Computed values

At the optB88-vdW//rev-vdW-DF2 level, CH₃CH(CH₃)NC(CH₃)(O)NCH(CH₃)CH₃ on the (111) surface of copper (remark: the same calculation in rev-vdW-DF2 missed its lab check) shows a formation energy (against CH4(g), NH3(g), H2O(g) and H2(g)) of 7.73 eV.